Compound	System	Method	Remark	Result
NH2/NH-terminated β-Si3N4(0001) (6.0 NH2 nm⁻², 6.0 NH nm⁻²)	band of the bend of NH bonded to two Si (mixed with the antisymmetric Si-N stretch of NH bonded to two Si; the 2nd highest in wavenumber of 3 such; one mode per cell) at the reacting site before the step N-HfCl3* + NH3 → N-HfCl2(NH2)* + HCl (earlier: HfCl4 binds at N-H and loses Cl as HCl), 1.5 nm² cell	DFT (PBEsol)	not checked against measurements; rough, from few k-points	in-plane infrared intensity Ix + Iy per cell 260 km/mol
hydroxylated α-cristobalite SiO2(101) (single silanols, 4.9 OH/nm²)	band of the O-H stretch of weakly hydrogen-bonded OH bonded to Si (one mode per cell) at the reacting site before the step O-Hf(C5H5)(OH)2* + H2O → O-Hf(OH)3* + CpH (earlier: HfCp(NMe2)3 binds at O-H and loses NMe2 as HNMe2, then H2O replaces the grafted group's NMe2 with OH, releasing HNMe2 (twice)), 1.6 nm² cell	r2SCAN+rVV10	not checked against measurements	IR intensity per cell from the dynamic dipole normal to the surface 9.5 km/mol
OH-terminated amorphous InGaZnO4 (6.9 OH nm⁻²)	band of the bend of OH bonded to two Zn (mixed with the bend of OH bonded to Ga; the higher in wavenumber of 2 such; one mode per cell) at the reacting site after the step O-HfCl3* + H2O → O-HfCl2(OH)* + HCl (earlier: HfCl4 binds at O-H and loses Cl as HCl), 1.2 nm² cell	DFT (PBEsol)	not checked against measurements; one small patch, and a learned potential made the glass; other bonds also changed, which the equation doesn't show; the product may have lower forms	IR intensity per cell from the dynamic dipole normal to the surface 0.3 km/mol
Ge(100)-2×1 saturated with one SH and one H per dimer (SH groups aligned on one side of the row)	band of the Ge-H stretch of GeH bonded to three Ge (4 modes per cell) at the reacting site before the step S-H* + HfCl4 → S-HfCl3* + HCl, 1.3 nm² cell	DFT (PBEsol)	not checked against measurements	IR intensity per cell from the dynamic dipole normal to the surface 33 km/mol
otherwise H-terminated Si(110)	band of the Si-H stretch of SiH bonded to three Si (2 modes per cell) at the reacting site after the step SnH4(g) → SnH3* + H* (at two bonded surface atoms (bare Si and bare Si)), 1.3 nm² cell	rev-vdW-DF2	not checked against measurements; the product may have lower forms	IR intensity per cell from the dynamic dipole normal to the surface 14 km/mol
uncovered (0001) face of ruthenium	band of the C-H stretch of CH3 bonded to C (the highest in wavenumber of 3 such; 2 modes per cell) at the reacting site after the step Cu(acac)2 → Cu(acac)* + acac*, 1.0 nm² cell	r2SCAN+rVV10	not checked against measurements; the product may have lower forms	IR intensity per cell from the dynamic dipole normal to the surface 9.6 km/mol
hydroxylated monoclinic HfO2(-111), with 2.3 terminal OH and 2.3 bridging OH per nm²	band of the bend of OH bonded to two Hf (the lower in wavenumber of 2 such; 2 modes per cell) at the reacting site before the step O-H* + SiH3(NSi2H6) → O-SiH3* + disilazane, 1.3 nm² cell	r2SCAN+rVV10	not checked against measurements	IR intensity per cell from the dynamic dipole normal to the surface 58 km/mol
(0001)-oriented α-Al2O3 with a hydroxylated surface (15.3 bridging OH sites/nm²)	band of the rock of CH3 bonded to Si (mixed with the antisymmetric Si-C stretch of CH3 bonded to Si; the 3rd highest in wavenumber of 3 such; 2 modes per cell) at the reacting site before the step O-SiMe3* + Al2Me6 → O-Al2Me5* + SiMe4 (earlier: SiMe3(NMe2) binds at O-H and loses NMe2 as HNMe2), 1.4 nm² cell	r2SCAN+rVV10	not checked against measurements	IR intensity per cell from the dynamic dipole normal to the surface 11 km/mol
bare Rh(111)	band of the antisymmetric N-H stretch of NH2 bonded to two Rh (2 modes per cell) at the reacting site after the step N2H4 → NH2* + NH2* (N2H4 dissociates at its N-N bond), 1.0 nm² cell	r2SCAN+rVV10	not checked against measurements; the product may have lower forms	IR intensity per cell from the dynamic dipole normal to the surface 0.0 km/mol
bare W(110)	band of the skeletal bend at CH bonded to two C and two W (mixed with the W-C stretch of CH bonded to two C and W; one mode per cell) at the reacting site after the step RuCp2 → Ru(C5H5)* + C5H5*, 1.1 nm² cell	r2SCAN+rVV10	not checked against measurements; the product may have lower forms	IR intensity per cell from the dynamic dipole normal to the surface 0.1 km/mol